compound  symmetry  functional  remark  mixing enthalpy with respect to Pm-3m CsPbF3 and Pm-3m CsSnF3 [meV/atom]
Cs4SnPb3F12  Im-3m  GGA-PBE  doubtful: it includes the strain energy of another functional's geometry  0.527